Calculated properties

| Compound | Space group | Method | Lattice constant a [Å] | Lattice constant b [Å] | Lattice constant c [Å] |
|---|---|---|---|---|---|
| indium aluminum antimonide In5Al2Sb7 | P1 | r²SCAN | 4.557 | 4.558 | 26.19 |